First-principles data

Task: estimate the PBEsol result for monoclinic zinc pyroarsenate [C2/m] ((010) biaxial strain, ε = -1%).
Answer: calculated band gap 1.93 eV

Task: estimate the rVV10 result for monoclinic AlCuI3Br [Cm] (P = 1.5 GPa).
Answer: calculated band gap 0.37 eV

Task: estimate the GFN1-xTB (tight binding) result for hexagonal silicon carbide [P63mc] (P63mc configuration 1 prior to optimization).
Answer: calculated band gap 2.29 eV
Measurements on SiC (phase not stated) find a band gap of 3.2 eV.

Task: estimate the PBEsol result for zinc-blende ZnS [F-43m] (at 6 GPa).
Answer: calculated band gap 2.38 eV
When ZnS (zincblende, F-43m) at ambient pressure is measured, the band gap is 3.54 eV (300 K, direct).